Simulation summary

With r²SCAN, we obtain for interstitial N in Re [P63/mmc] (most stable site, N next to 6 Re, N taken from NH3 with release of H2) (remark: this method missed its lab check on heats of solution) a heat of solution without zero-point correction of 1.19 eV and a dissolution energy including zero-point vibrational energy of 0.78 eV.

With G0W0@ωB97X-D3(BJ)//ωB97X-D3(BJ), we obtain for gaseous W(OMe) (name: methoxotungsten) (remark: not checked against measurements; a ground state's spin is unsure) a binding energy of occupied level 7, counted from the highest, with levels of like energy grouped of 15.8 eV, a binding energy of occupied level 8, counted from the highest, with levels of like energy grouped of 16.1 eV, a binding energy of occupied level 9, counted from the highest, with levels of like energy grouped of 16.5 eV, a binding energy of occupied level 10, counted from the highest, with levels of like energy grouped of 22.7 eV and a binding energy of occupied level 11, counted from the highest, with levels of like energy grouped of 30.9 eV.

Calculations on the aqueous reaction Si(OH)3-NH2 + HF2⁻ (Si–N scission, SiN_x cluster model) (1 extra explicit H2O, etchant concentration 1 mol/L, stepwise via adduct) with PBE0-D3(BJ)/SMD//B3LYP-D4 (remark: this method missed its lab check; with so few waters the separated reactants lie too high, so the etchant seems too reactive) yield a free energy of the product complex with respect to the isolated reactants at 25 °C of -45.9 kJ/mol.

With HSE06 on r²SCAN+rVV10 geometries, we obtain for an unsupported 8-cation-layer HfO2 (112) slab cleaved from the tetragonal P42/nmc phase (3 O replaced with 3 NH per face per 36 Å² surface unit cell, indices based on a 3.6 × 3.6 × 5.2 Å unit cell) (remark: not checked against measurements; the bare film is only metastable; sensitive to the arrangement of H) a change in ionization potential relative to the bare film (from the bulk VBM, averaged over both surfaces) of -0.79 eV.